[r2SCAN meta-GGA] Ag2 Ba1 S3 Se1 Si1 (Cm, no. 8): me* = 0.23 m_e
[SCAN] Mg1 Pb3 S5 Sn1 (R3m, no. 160): me* = 0.28 m_e
[DFT-LDA] Bi1 Na2 Se3 Te1 Y1 (Pm, no. 6): me* = 0.21 m_e
[GAM] ordered PbSe0.5S0.5 (C2/m, no. 12) (remark: doubtful): me* = 0.18 m_e
[DFT-LDA] CaSr2Br6 (R-3m): me* = 0.68 m_e
[HSE06 hybrid DFT] ordered AgCa0.5Sr0.5Cl3 (R3, no. 146): me* = 0.41 m_e
[HSE06+D3(BJ)] Sn3S2Se4 (P3m1): me* = 0.31 m_e
[WC] O4 Pt1 Sn1 (Fdd2, no. 43): me* = 0.92 m_e
[HLE17] CaSnTe2 (R-3m): me* = 0.27 m_e
[MGGAC] Ag3 C6 Li1 Na2 (R32, no. 155): me* = 0.43 m_e
[DFT (PBEsol)] ordered NaBa0.5Sr0.5P (P-4m2, no. 115): me* = 0.22 m_e
[LAK] ordered Mg0.5Hg0.5SnP2 (I-4, no. 82): me* = 0.12 m_e